1. Cd5Hg7S12 (Pm, #6): DFT (r2SCAN) (remark: doubtful: it includes the strain energy of another functional's geometry) alloy formation enthalpy from the R3m parent compounds CdS and HgS 3.634 meV atom⁻¹